Calculated properties

Task: estimate the DFT-r2SCAN result for monoclinic Ba₂LuBO₂N₂ (C2/m, No. 12).
Answer: atomic volume 17 A^3/atom

Task: estimate the DFT-r2SCAN result for monoclinic ordered Hf₀.₅Zr₀.₅Br₄ (P2, No. 3).
Answer: atomic volume 35 A^3/atom

Q: What does DFT-r2SCAN give for triclinic Lu₇InNb₈O₃₁ (P1, No. 1)?
A: The atomic volume is 12 A^3/atom.

Q: What does DFT-r2SCAN give for cubic Ni₆ScO₈ (Fm3̄m, No. 225)?
A: The atomic volume is 12 A^3/atom.

Q: What does r2SCAN+rVV10 give for orthorhombic Ba₂CuO₃ (Immm, No. 71)?
A: The atomic volume is 17 A^3/atom.

Q: What does DFT-r2SCAN give for tetragonal NaMgZnAlTe₄ (I4̄, No. 82)?
A: The atomic volume is 33 A^3/atom.

Q: What does DFT (LDA) give for hexagonal Mo₄Be₃B₅ (P6₃/mmc, No. 194)?
A: The atomic volume is 9 A^3/atom.

Task: estimate the SCAN result for triclinic HfNbO₄ (P1̄, No. 2).
Answer: atomic volume 11 A^3/atom